Calculated properties

rev-vdW-DF2 run on antiparallel-stacked bilayer SnSe2 (AbC CbA), under 2 GPa of vertical compressive stress, atomic planes lettered upward, capitals mark anions (remark: not checked against measurements; sensitive to the choice of valence shells) finished: stacking energy (enthalpy) referenced to AbC AcB = 248.52 meV per unit cell, spacing of the atomic planes bounding the van der Waals gap = 3.497 Å
LDA run on antiparallel ZrSe2 homobilayer with an interlayer registry midway between AbC AcB and AbC BaC, under 8 GPa of vertical compressive stress, atomic planes lettered upward, capitals mark anions (remark: not checked against measurements) finished: stacking energy (enthalpy) referenced to AbC AcB = 55.51 meV per unit cell, spacing of the atomic planes bounding the van der Waals gap = 2.538 Å
optB86b-vdW run on antiparallel-stacked bilayer HfS2 (AbC CbA), under 2 GPa of vertical compressive stress, atomic planes lettered upward, capitals mark anions (remark: not checked against measurements; sensitive to the choice of valence shells) finished: stacking energy (enthalpy) referenced to AbC AcB = 122.60 meV per unit cell, spacing of the atomic planes bounding the van der Waals gap = 3.240 Å
HSE06-D3(BJ) on r²SCAN+rVV10 geometries run on antiparallel-stacked bilayer PtS2 (AbC CbA), under 1 GPa of vertical compressive stress, atomic planes lettered upward, capitals mark anions (remark: not checked against measurements; sensitive to the layer spacing, which this method didn't relax) finished: stacking energy (enthalpy) referenced to AbC AcB = 223.20 meV per unit cell
LDA run on antiparallel SnS2 homobilayer with an interlayer registry midway between AbC AcB and AbC BaC, under 8 GPa of vertical compressive stress, atomic planes lettered upward, capitals mark anions (remark: not checked against measurements) finished: stacking energy (enthalpy) referenced to AbC AcB = 96.27 meV per unit cell, spacing of the atomic planes bounding the van der Waals gap = 2.325 Å
LDA run on antiparallel HfSe2 homobilayer with an interlayer registry midway between AbC AcB and AbC BaC, under 2 GPa of vertical compressive stress, atomic planes lettered upward, capitals mark anions (remark: not checked against measurements) finished: stacking energy (enthalpy) referenced to AbC AcB = 24.03 meV per unit cell, spacing of the atomic planes bounding the van der Waals gap = 2.859 Å
rev-vdW-DF2 run on antiparallel PtSe2 homobilayer with an interlayer registry midway between AbC AcB and AbC BaC, under 8 GPa of vertical compressive stress, atomic planes lettered upward, capitals mark anions (remark: not checked against measurements; sensitive to the choice of valence shells) finished: stacking energy (enthalpy) referenced to AbC AcB = 98.26 meV per unit cell, spacing of the atomic planes bounding the van der Waals gap = 2.406 Å